compound; system; theory; remark; result
bare C54-TiSi2(001); "surface Ti atom (bonded to 8 Si, and to Br and Ti of the adsorbate; level with the adsorbate-free surface's top heavy atom; one of 2 alike) beside intact adsorbed TiBr4, coverage 0.64 per nm²"; RPBE ΔSCF on r2SCAN+rVV10 geometries; "its lab check passed, but had no case like this; the thin slab distorts; the surface is metastable, as it has a lower form; partly dissociated, with a bond stretched by over 18%; its calibration, in a metal, may not carry over"; Ti 2p3/2 core-level binding energy (CLBE, Fermi-level reference, aligned to one measured peak) 453.94 eV
clean (101) face of TiO2 in the anatase structure; "surface Ti atom (bonded to 5 O, and to F of the adsorbate; 0.8 Å below the adsorbate-free surface's top heavy atom) beside intact adsorbed BF3, surface coverage 0.86 nm⁻²"; PBEsol ΔSCF on r2SCAN+rVV10 geometries; "its lab check passed, but had no case like this; its calibration, in a metal, may not carry over; less sure for a transition metal in a compound"; Ti 2p3/2 binding energy (referenced to the vacuum level of the adsorbate-free surface, calibrated to one measured line) 463.19 eV
clean TiN(100); "surface Ti atom (bonded to 5 N, and to N of the adsorbate; 0.1 Å below the adsorbate-free surface's top heavy atom; one of 2 alike) beside the adsorbed product of the step SiH2(NEt2)2 → SiH2(NEt2)* + NEt2*, surface coverage 0.86 nm⁻²"; r2SCAN ΔSCF on r2SCAN+rVV10 geometries; "its lab check passed, but had no case like this; the program warned about the relaxation's electronic state; its calibration, in a metal, may not carry over; the product may have lower forms"; Ti 2p3/2 core-level binding energy (CLBE, Fermi-level reference, aligned to one measured peak) 454.78 eV
bare Ti(0001); "surface Ti atom (bonded to H and 9 Ti; level with the adsorbate-free surface's top heavy atom; one of 4 alike) beside the adsorbed product of the step H2 → H* + H* (H2 dissociates at a bond to H), coverage 0.84 per nm²"; RPBE ΔSCF on r2SCAN+rVV10 geometries; "its lab check passed, but had no case like this; the product may have lower forms"; "Ti 2p3/2 core-level binding energy (CLBE, Fermi-level reference, aligned to one measured peak) 453.75 eV; ΔE_B(Ti 2p3/2) relative to the substrate line 0.02 eV"